Calculated properties

Task: estimate the rev-vdW-DF2 result for the point defect V<sub>Zn</sub>[0] in trigonal Mg<sub>3</sub>Y<sub>3</sub>Zn<sub>2</sub>Al (P31m) (periodic cell with 27 atoms).
Answer: average DOS within approximately ±0.4 eV of the Fermi level 0.757 states/eV per atom

Task: estimate the hybrid DFT (HSE06) result for a (11-20)-oriented surface of trigonal Y<sub>3</sub>ScC<sub>2</sub>Se<sub>2</sub> (P3m1) (5.5 Å thick layer).
Answer: CBM depth below vacuum 2.97 eV

Task: estimate the r2SCAN+SOC result for the point defect Ti<sub>Zr</sub>[0] in a sheet of Zr<sub>2</sub>TiTe<sub>6</sub> (periodic cell with 27 atoms) (remark: doubtful).
Answer: average DOS within approximately ±0.4 eV of the Fermi level 0.339 states/eV per atom

Task: estimate the DFT (r2SCAN) result for the point defect Sb<sub>Se</sub> (next to 3 Cd and 1 Mg) in tetragonal MgCd<sub>6</sub>ZnSe<sub>8</sub> (P-42m) (1/16 substitution) (remark: doubtful).
Answer: substitution energy 2.64 eV

Task: estimate the WC result for Ca2ZnNAs (P21/m) (remark: doubtful: it includes the strain energy of another functional's geometry).
Answer: ΔE<sub>f</sub> -1.06 eV per atom

Q: What does hybrid DFT (HSE06) give for a (100)-cut slab of NiAgZn<sub>4</sub> (film thickness ca. 13 Å, Miller indices {001} referred to the underlying tetragonal lattice)?
A: The average DOS within approximately ±0.2 eV of the Fermi level is 0.200 states/eV per atom.

Task: estimate the PET-OMat-S (machine-learned potential) result for orthorhombic Zn<sub>3</sub>HgSSeTe<sub>2</sub> (Fmm2).
Answer: S-wave velocity of the polycrystalline material 1.942 km s⁻¹ and elastic Debye temperature θ<sub>D</sub> 214.5 K

Q: What does vdW-DF3-opt2 give for a (10-10)-cut slab of Zr<sub>6</sub>CO<sub>2</sub> (ca. 15 Å thick, in the ordered crystal's own setting, outermost O sites occupied by Se)?
A: The workfunction is 3.96 eV.

Q: What does DFT (r2SCAN) give for a neutral W vacancy (next to 6 C) in TaWCN (P-6m2) (32-atom cell)?
A: The average DOS within approximately ±0.4 eV of the Fermi level is 0.213 states/eV per atom.

Task: estimate the DFT (r2SCAN) result for the point defect B<sub>Si</sub> (site 2 of 2) in trigonal ZrNb<sub>2</sub>Si<sub>2</sub>C<sub>5</sub> (P3m1) (1/8 substitution).
Answer: average DOS within approximately ±0.4 eV of the Fermi level 0.226 states/eV per atom

Task: estimate the SevenNet-0 (machine-learned potential) result for the point defect As<sub>Si</sub> in trigonal Ti<sub>6</sub>Ge<sub>2</sub>Si (P31m) (1/6 substitution).
Answer: substitution energy -0.53 eV

Q: What does DFT (r2SCAN) give for a (0 1 0)-oriented surface of monoclinic RaN<sub>2</sub> (C2/c) (4.5 Å thick layer)?
A: The workfunction is 1.28 eV.